| Compound | System | Method | Remark | Result |
|---|---|---|---|---|
| clean (100)-oriented MgO surface | surface Mg atom (bonded to 5 O, and to O of the adsorbate; 0.1 Å above the adsorbate-free surface's top heavy atom; one of 4 alike) beside intact adsorbed Si(OEt)4, areal coverage of 0.71 per square nanometer | HSE06 ΔSCF on r²SCAN+rVV10 geometries | its lab check passed, but had no case like this | core-level Mg 2p3/2 binding-energy shift (relative to the substrate's own line) 0.66 eV |
| surface reaction RuH* → Ru* + H* on the Al/Ru-terminated RuAl(110) surface | - | r²SCAN+rVV10//rev-vdW-DF2 | the same calculation in rev-vdW-DF2 missed its lab check; the slab's lower magnetic state isn't used | activation barrier from the adsorbed reactant 0.04 eV |